Computed values

crystal & space group & theory & result \\
\hline
InTeCl & No. 14 & HSE06 & computed energy gap 2.53 eV \\
PdSnF6 & R-3 & HSE06 & cell volume per atom 15.5 A^3/atom \\
Bi₄CdSe₇ & No. 164 & optB86b-vdW & cell volume per atom 27.9 A^3/atom \\
NaAuTe & No. 194 & r2SCAN+rVV10 & net magnetic moment μ 0.00 Bohr magnetons per atom \\